First-principles data

vdW-DF-cx predicts that Mo at the Nb position in WC-type NbN (dopant: Mo, 12.5%) has a density of states N(E) averaged over approximately E_F ± 0.4 eV of 0.172 states/eV per atom.
r²SCAN gives Hg at the Al position in MgAu8Al2 in P-1 (1 out of 6) a density of states N(E) averaged over approximately E_F ± 0.4 eV of 0.242 states/eV per atom.
HSE06 gives VW3N4 in Pmm2 a density of states N(E) averaged over approximately E_F ± 0.4 eV of 0.421 states/eV per atom.
PBEsol gives Y2Ru3Cu in R-3m a density of states N(E) averaged over approximately E_F ± 0.4 eV of 0.959 states/eV per atom.
PBEsol gives Pb substituting for Si in ThSi2-type YSi2 in I41/amd (1 in 20) a density of states N(E) averaged over approximately E_F ± 0.4 eV of 0.398 states/eV per atom.
LDA gives Cd at the Mg position in SrMgAl4 in P-3m1 (1 out of 9) (remark: doubtful) a density of states N(E) averaged over approximately E_F ± 0.4 eV of 0.503 states/eV per atom.
PBEsol predicts that Ge6Si5C3 in Cm has a density of states N(E) averaged over approximately E_F ± 0.4 eV of 0.093 states/eV per atom.
r²SCAN predicts that Mn2CoSn in F-43m (remark: doubtful: the run may have ended in a false, metastable or unconverged electronic or spin state) has a density of states N(E) averaged over approximately E_F ± 0.4 eV of 0.406 states/eV per atom, a near-E_F spin polarization of -18.69 % and a maximum site-projected spin moment of 3.921 Bohr magnetons.
PBEsol predicts that Co substituting for Cu in LaCuZnGa2 in I-4m2 (1 in 5) has a density of states N(E) averaged over approximately E_F ± 0.4 eV of 0.531 states/eV per atom, a near-E_F spin polarization of -6.83 %, a net spin magnetic moment per cell of 1.019 Bohr magnetons and a maximum site-projected spin moment of 0.906 Bohr magnetons.
HSE06 predicts that Hf substituting for Pd in Pd2In3 in P-3m1 (1 in 12) has a density of states N(E) averaged over approximately E_F ± 0.4 eV of 0.269 states/eV per atom.
PBEsol gives a neutral Rh antisite on the Bi site in MgRh2BiO6 in R3 (40 atoms per supercell) (remark: doubtful: the average over energy may be far from the value at the Fermi level itself, and can even change the other way) a density of states N(E) averaged over approximately E_F ± 0.4 eV of 0.349 states/eV per atom.
r²SCAN+D3(BJ) predicts that Zr2SeTe3 in Pm has a density of states N(E) averaged over approximately E_F ± 0.4 eV of 0.202 states/eV per atom, a G_H of 20.04 GPa, a VRH-averaged elastic modulus E of 48.24 GPa and a VRH Poisson's ratio of 0.203.
PBEsol gives Zn substituting for Al (8-fold site) in TiCo2Al3 in P4/mmm (1 in 12) a density of states N(E) averaged over approximately E_F ± 0.4 eV of 0.622 states/eV per atom.
r²SCAN predicts that Ba15LaBi4Se8 in Pm has a density of states N(E) averaged over approximately E_F ± 0.4 eV of 0.680 states/eV per atom.
PBEsol gives AuInSn in F-43m (remark: doubtful) a density of states N(E) averaged over approximately E_F ± 0.4 eV of 0.328 states/eV per atom.
r²SCAN+SOC predicts that In at the Sn position in Rh6SnSb in Fm-3m (1 out of 4) has a density of states N(E) averaged over approximately E_F ± 0.4 eV of 0.922 states/eV per atom.